{"formula": "amorphous InGaZnO4 of low density (4.75 g/cm³)", "case": "O atom (bonded to 1 In and 2 Ga; 2.85 Å from the defect) at an O vacancy holding one H (charge +1; as H on metal; the missing O was bonded to 1 In, 2 Ga and 1 Zn; nearest metals Ga at 1.9 Å, Ga at 2.2 Å, In at 2.3 Å, Zn at 2.5 Å and Ga at 3.0 Å)", "xc": "LAK on r2SCAN geometries", "remark": "such values missed their lab check; a learned potential made the glass", "C_Q(¹⁷O) [MHz]": 4.80}